formula	space group	system	theory	result
GdMnTeO₆	C2/c	-	r2SCAN	calculated energy band gap 1.29 eV
Ti₂AlSi₃	Amm2	-	RPA on RPBE's orbitals, for r²SCAN+rVV10's lowest face	E_surf (RPA) 1.80 J m⁻²
ScMo₂O₆	P4₂/mnm	-	r2SCAN	crystallographic density D_x 5.34 g/cc; energy above the convex hull of competing phases 60 meV/atom; E_coh 6.14 eV per atom; electronic DOS g(E_F) 0.16 per eV per atom
SrGaGeH	P3m1	-	HSE06	calculated energy band gap 1.04 eV
V₆O₁₃	C2/m	neutral Va_V, V-rich	r²SCAN+U	formation energy 6.15 eV
TiPt₇ (0 0 1) surface	I4/mmm	-	r2SCAN	surface energy σ 1.88 J m⁻²
Bi4InTe7	P-3m1	-	r²SCAN+rVV10	G-modulus 16 GPa; Young's modulus of elasticity 41 GPa
ordered Ba₀.₈₇₅Ca₀.₁₂₅O₂ (3 1 -1) surface	Cm	-	r2SCAN	surface energy σ 0.63 J m⁻²
Sr12Al14O33	I-4	Mn on Al's site	r²SCAN, against HSE06's band edges	donor level below the CBM 1.94 eV; acceptor level position above E_v 2.50 eV; ionisation energy of the defect's deepest level with respect to the closer band edge 0.89 eV; defect luminescence band maximum 0.44 eV; classical barrier for nonradiative carrier capture 0.03 eV
Bi₄As₂S₃	P-3m1	Hᵢ	the study of a defect (r²SCAN+rVV10, against HSE06's band edges)	formation energy of the defect with the Fermi level at mid-gap, under growth conditions that favour it 0.67 eV
BiCuTe	C2/m	-	r²SCAN+rVV10	crystallographic density D_x 7.66 g/cc; energy above the convex hull of competing phases 171 meV/atom; E_coh 3.04 eV per atom; electronic DOS g(E_F) 0.09 per eV per atom
Sc₂CoIr₅B₂ (3 1 1) surface	P4/mbm	no spin	r2SCAN	surface energy σ 2.20 J m⁻²